Computed values

1. (2×1)-reconstructed silicon (100) surface with one fluorine atom bonded to each dimer atom, one impact of a neutral 5 eV Cl atom, straight down the normal, aimed 1.31 Å off the Si atom sitting 2.5 Å below the top and 0.63 Å off the Si atom sitting 3.9 Å below the top, slab at 0 K: RPBE on r²SCAN geometries (remark: not checked against measurements; one trajectory, not a mean) ΔE_lasting = E(relaxed slab with Cl) + E(whatever left it, at rest) − E(untouched slab) − E(free Cl) -1.29 eV